Calculated properties

NbPaMn2O8 in P1 | r²SCAN+U | m_e* 3.50 m_e
ordered InAs0.75P0.25 in P-43m, nickel substituting for indium | r²SCAN+rVV10 with HSE06 band edges (remark: further charges may be stable) | E(0/-) - E_VBM 0.34 eV | E_CBM - E(0/-) 0.31 eV
AuYBaTeSe2 in Cmcm | r²SCAN+rVV10 | zz component of the Au electric-field-gradient tensor in its principal axis system 6.69 ×10²¹ V/m² | EFG asymmetry (Au) 0.54 | absolute value of eQV_zz/h at the gold nucleus 88.4 MHz | highest zero-field quadrupole resonance frequency of the Au nuclei 46.3 MHz
Sc2(CN2)3 in R-3c, Mn on Sc's site, in equilibrium with the phases into which the crystal would decompose | r²SCAN with HSE06 band edges | ΔH_f (E_F = E_VBM + E_g/2) 1.02 eV
Ir2NbTiSr in I-4m2 | r2SCAN meta-GGA | zz component of the Ir electric-field-gradient tensor in its principal axis system -25.7 ×10²¹ V/m² | EFG asymmetry (Ir) 0.16 | absolute value of eQV_zz/h at the iridium nucleus 507 MHz | highest zero-field quadrupole resonance frequency of the Ir nuclei 255 MHz
YbLiFr2Br6 in Fm-3m | HSE06 hybrid DFT | largest sphere-integrated Yb moment magnitude 0.98 Bohr magnetons
Sn(100)/MgO(001) (rock salt type) | r²SCAN+rVV10 | equilibrium interface separation d_eq 3.10 angstrom
BiAsSe in C2/m | r²SCAN+rVV10 | density of states at the Fermi level with spin-orbit coupling 0.017 per eV per atom
Pa2MgRb2Te6 in C2/m | r²SCAN+rVV10 | mean atoms-in-molecules (AIM) basin volume for Rb 30.7 Å^3 | mean atoms-in-molecules (AIM) basin volume for Mg 7.2 Å^3 | mean atoms-in-molecules (AIM) basin volume for Pa 23.3 Å^3 | mean atoms-in-molecules (AIM) basin volume for Te 50.5 Å^3
Au2Rb2Se3 in C2/c | r²SCAN+rVV10 | zz component of the Au electric-field-gradient tensor in its principal axis system -50.5 ×10²¹ V/m² | EFG asymmetry (Au) 0.07
AlIrZr2 in P21/m | r2SCAN meta-GGA | zz component of the Ir electric-field-gradient tensor in its principal axis system 18.7 ×10²¹ V/m² | EFG asymmetry (Ir) 0.24 | absolute value of eQV_zz/h at the iridium nucleus 369 MHz | highest zero-field quadrupole resonance frequency of the Ir nuclei 186 MHz
AuCu3Pd2 in Cmmm | r2SCAN meta-GGA | absolute value of eQV_zz/h at the gold nucleus 161 MHz | highest zero-field quadrupole resonance frequency of the Au nuclei 80.6 MHz
P-3m1 SrMg2As2(0001) on Fd-3m Si(111) | r²SCAN+rVV10 | W_sep 1.28 J/m^2 | interface dipole -1.20 eV
FeTi6S2 in P-62m | r²SCAN+SOC | magneto-crystalline anisotropy energy density K_MCA 0.056 MJ/m³ | E_MAE 0.045 meV per magnetic atom
Sn4Pd2Mn in R-3m | r²SCAN+SOC | m_orb(Mn) for M ∥ c 0.015 Bohr magnetons | μ_orb of Mn (spins ∥ a) 0.016 Bohr magnetons
HfKS2F in P21/m, niobium substituting for hafnium, in the growth that favours it most | r²SCAN with HSE06 band edges | ΔH_f (E_F = E_VBM + E_g/2) 0.59 eV
ZnCo2CrN in P4/mmm | r²SCAN+SOC | m_orb(Cr) for M ∥ c 0.004 Bohr magnetons | m_orb(Co) for M ∥ c 0.017 Bohr magnetons | μ_orb of Cr (spins ∥ a) 0.006 Bohr magnetons
NiKIO6 in P312, hole carriers | HSE06+SOC (remark: The holes are so heavy that they may hop rather than move in bands, which the calculation assumes) | thermopower at 600 K for a doping level of 1e+18 cm⁻³ 895 μV K⁻¹ | thermopower at 600 K for a doping level of 1e+19 cm⁻³ 696 μV K⁻¹ | thermopower at 600 K for a doping level of 1e+20 cm⁻³ 498 μV K⁻¹ | thermopower at 600 K for a doping level of 1e+21 cm⁻³ 300 μV K⁻¹
diamond cubic Si in Fd-3m, interstitial C | HSE06 hybrid DFT | ZPL position for electron capture by a center of charge +1 0.80 eV | E_rel (e⁻ capture at q = +1) 0.14 eV | luminescence band maximum for radiative capture of an electron by the defect with charge +1 0.65 eV | PL band width W(300 K) for electron capture by the +1 state 0.24 eV
Pt6NiCo5 in Immm | r2SCAN meta-GGA | zz component of the Ni electric-field-gradient tensor in its principal axis system 0.90 ×10²¹ V/m² | EFG asymmetry (Ni) 0.77 | absolute value of eQV_zz/h at the nickel nucleus 3.53 MHz | highest zero-field quadrupole resonance frequency of the Ni nuclei 1.93 MHz
InTe2Se in P21/m | r²SCAN+SOC (remark: The undoped crystal's own electrons and holes change the coefficient by 10 μV/K or more up to 10²¹ per cm³ at 300 K, up to 10²¹ at 600 K and up to 10²¹ at 900 K, and the second set's often at heavier doping and lower temperature too. Those values, of which some even have their sign reversed, hang on the overlap, and on giving electrons and holes the same relaxation time. r2SCAN can close a real gap) | intrinsic Seebeck coefficient at 900 K -1 μV K⁻¹
IrAgF7 in Pnma | r²SCAN shifted to the HSE06 gap | n at 589 nm 2.97
Nb4Rh5Ir in P-1 | r2SCAN meta-GGA | zz component of the Ir electric-field-gradient tensor in its principal axis system -4.57 ×10²¹ V/m² | EFG asymmetry (Ir) 0.81 | absolute value of eQV_zz/h at the iridium nucleus 90.1 MHz | highest zero-field quadrupole resonance frequency of the Ir nuclei 49.8 MHz
RbUS2O8 in P63/mmc | r²SCAN+U | absolute value of eQV_zz/h at the sulfur nucleus 0.861 MHz | highest zero-field quadrupole resonance frequency of the S nuclei 0.431 MHz
YAu2S4O16 in C2/m | r2SCAN meta-GGA | RMS atomic displacement (Y, a axis, 298 K) 0.085 angstrom | root mean square displacement (RMSD) of Y along the crystallographic b axis at 298 K 0.082 angstrom | rms thermal displacement of Y atoms parallel to c at 298 K 0.090 angstrom | RMS atomic displacement (Au, a axis, 298 K) 0.096 angstrom | root mean square displacement (RMSD) of Au along the crystallographic b axis at 298 K 0.082 angstrom | rms thermal displacement of Au atoms parallel to c at 298 K 0.098 angstrom
V3BiPb3O12 in Cc, on the r2SCAN structure | G0W0@r²SCAN | calculated minimum vertical gap between the valence and conduction bands 4.26 eV
AgIn5S8 in F-43m, Mn on In's site, site 16e at 0.63 0.63 0.63, in the growth that favours it most | r²SCAN with HSE06 band edges | ΔH_f (E_F = E_VBM + E_g/2) 0.15 eV
TiS2O6 in P21/c, at 300 K | r²SCAN+U | frequency ω at which the normalized cumulative κ_L reaches 50% 84 cm^-1 | frequency ω at which the normalized cumulative κ_L reaches 90% 347 cm^-1
BaPdPtSb2 in I4/mmm | r²SCAN+rVV10 | zz component of the Pt electric-field-gradient tensor in its principal axis system -3.72 ×10²¹ V/m² | EFG asymmetry (Pt) 0.00
Tb2Co(SO4)2(TeO3)2 in P-1, at 300 K | r²SCAN+U | frequency ω at which the normalized cumulative κ_L reaches 90% 162 cm^-1
PuS2Br2 in C2/m | r²SCAN+rVV10 shifted to the HSE06 gap | direct-transition absorption coefficient α(589 nm) 15 per μm
BiCa2Ba2PO in I4mm | r²SCAN+SOC (remark: The undoped crystal's own electrons and holes change the coefficient by 10 μV/K or more up to 10¹⁸ per cm³ at 300 K, up to 10¹⁹ at 600 K and up to 10¹⁹ at 900 K, and the second set's often at heavier doping and lower temperature too. Those values hang on the gap, and on giving electrons and holes the same relaxation time. r2SCAN usually makes a gap too narrow. HSE06 gives these bands a gap of 0.37 eV) | intrinsic Seebeck coefficient at 300 K -18 μV K⁻¹